Task: estimate the RPBE result for Ga-doped Σ7 (21$\bar{3}$0)[0001] symmetric tilt grain boundary of hcp Ru (one solute per 0.61 nm² of boundary area) (remark: only its sign in r2SCAN was checked against measurements; the host has moments that may be an artifact).
Answer: Rice-Wang change in the work of separation per solute atom (negative if embrittling) (solute left where the cleavage finds it) -0.83 eV

Q: What does DFT (PBEsol) give for W at the coincidence-site interface formed by joining Rh(111) to Ti(0001) (area per solute 1.00 nm², surface cell ratio 16:13, relative rotation 13.9°, residual Ti strain 1.6% / 1.6%) (remark: the same calculation in r2SCAN missed its lab check; an idealized interface, with no sites tried inside the Ti; the conductor would break within itself first)?
A: The Rice-Wang change in the work of separation per solute atom (negative if embrittling) (solute on the Rh fracture surface) is -0.48 eV.

Task: estimate the DFT (PBEsol) result for nickel at the Σ11 (113)[1$\bar{1}$0] symmetric tilt boundary of body-centered cubic Mo (one solute per 0.99 nm² of boundary area) (remark: only its sign in r2SCAN was checked against measurements).
Answer: Rice-Wang change in the work of separation per solute atom (negative if embrittling) (solute at its most stable site on either fracture surface) -0.02 eV

Task: estimate the RPBE result for Ag impurity at the Σ9 (114)[1$\bar{1}$0] symmetric tilt grain boundary in face-centered cubic Rh (one solute per 1.23 nm² of boundary area) (remark: only its sign in r2SCAN was checked against measurements; the fracture surfaces are metastable).
Answer: Rice-Wang change in the work of separation per solute atom (negative if embrittling) (solute at its most stable site on either fracture surface) -0.79 eV

Task: estimate the DFT (PBEsol) result for Co on the Al site at the coincidence interface between RuAl(110) and O-terminated α-quartz SiO$_2$(0001) (1 solute per 1.26 nm², 10:6 surface unit cell match, twist angle 0°, SiO$_2$ strain 1.1% and -1%) (remark: the same calculation in r2SCAN missed its lab check; an idealized interface, with no sites tried inside the SiO2; the partner has distorted; the interface was relaxed in a higher electronic state; may depend strongly on the coverage; the conductor would break within itself first; the fracture surfaces are metastable; the bare oxygen-rich face may have a lower form).
Answer: Rice-Wang change in the work of separation per solute atom (negative if embrittling) (solute on the RuAl fracture surface) -0.55 eV

Task: estimate the DFT (r2SCAN) result for niobium at the Σ5 (310)[001] symmetric tilt grain boundary in fcc copper (one solute per 0.81 nm² of boundary area) (remark: only its sign was checked against measurements).
Answer: Rice-Wang change in the work of separation per solute atom (negative if embrittling) (solute left where the cleavage finds it) 1.59 eV and change in the work of separation per area (solute left where the cleavage finds it) 0.32 J/m²

Task: estimate the DFT (PBEsol) result for NiSi (MnP-type), (011) twin boundary, Zn on Ni site (one solute per 0.66 nm² of boundary area) (remark: not checked against measurements).
Answer: Rice-Wang change in the work of separation per solute atom (negative if embrittling) (solute left where the cleavage finds it) -0.51 eV

Task: estimate the DFT (r2SCAN) result for Ni segregated to the coincidence interface between Cu(111) and C-terminated 3C-SiC($\bar{1}$$\bar{1}$$\bar{1}$) (1 solute per 0.72 nm², 13:9 surface unit cell match, twist angle 13.9°, SiC strain -1.4% and -1.4%) (remark: this method missed its lab check; an idealized interface, with no sites tried inside the SiC).
Answer: Rice-Wang change in the work of separation per solute atom (negative if embrittling) (solute on the Cu fracture surface) 0.07 eV and change in the work of separation per area (solute on the Cu fracture surface) 0.02 J/m²

Q: What does DFT (r2SCAN) give for Ni-segregated Ru(0001)/α-quartz SiO$_2$(0001) coincidence interface, O-terminated (1 solute per 0.82 nm², 13:4 surface unit cell match, twist angle 13.9°, SiO$_2$ strain -0.9% and -0.9%) (remark: this method missed its lab check; an idealized interface, with no sites tried inside the SiO2; the fracture surfaces are metastable; the bare oxygen-rich face may have a lower form)?
A: The Rice-Wang change in the work of separation per solute atom (negative if embrittling) (solute on the Ru fracture surface) is 0.31 eV and the change in the work of separation per area (solute on the Ru fracture surface) is 0.06 J/m².